Simulation summary

1. In$_{0.25}$Ga$_{0.75}$As$_{0.1875}$Sb$_{0.8125}$/InGaSb (In fraction 0.4375) interface, (001) orientation, at the in-plane lattice constant of GaSb: HSE06 + SOC CBO (In$_{0.4375}$Ga$_{0.5625}$Sb − In$_{0.25}$Ga$_{0.75}$As$_{0.1875}$Sb$_{0.8125}$) 0.173 eV, VBO (In$_{0.25}$Ga$_{0.75}$As$_{0.1875}$Sb$_{0.8125}$ − In$_{0.4375}$Ga$_{0.5625}$Sb) -0.182 eV, calculated band gap of In$_{0.25}$Ga$_{0.75}$As$_{0.1875}$Sb$_{0.8125}$ 0.335 eV, calculated band gap of In$_{0.4375}$Ga$_{0.5625}$Sb 0.326 eV